Simulation summary

Within r2SCAN, rhombohedral Rh3F4 [No. 146] is found to have a heat of formation of -1.29 eV atom⁻¹.

Co2TaO5 [P-1] was studied in r2SCAN+U, where its heat of formation equals -2.05 eV atom⁻¹.

Within r2SCAN+U, T-lanthanum copper oxide [No. 139] is found to have a heat of formation of -2.92 eV atom⁻¹.

Within r2SCAN, tetragonal Ni2ReAl [No. 139] (ISPIN = 1) is found to have a heat of formation of -0.06 eV atom⁻¹.

triclinic AuCrF7 [No. 2] was studied in r2SCAN+U+rVV10, where its heat of formation equals -1.94 eV atom⁻¹.

Within r2SCAN, tetragonal NbO2F (niobium dioxide fluoride) [No. 84] is found to have a heat of formation of -2.95 eV atom⁻¹.

monoclinic AgHgCl4 [No. 14] was studied in r2SCAN+rVV10, where its heat of formation equals -0.68 eV atom⁻¹.

Within r2SCAN, tetragonal Mo2CoNiPt3 [No. 107] is found to have a heat of formation of -0.19 eV atom⁻¹.

GaSnTaS5 [P-3] was studied in r2SCAN+rVV10, where its heat of formation equals -0.82 eV atom⁻¹.

orthorhombic Sc3RhB2 [No. 57] was studied in r2SCAN, where its heat of formation equals -0.76 eV atom⁻¹.

orthorhombic NiV2O5 [No. 38] was studied in r2SCAN+U, where its heat of formation equals -1.84 eV atom⁻¹.

Within r2SCAN, hexagonal YRhSb [No. 189] is found to have a heat of formation of -1.07 eV atom⁻¹.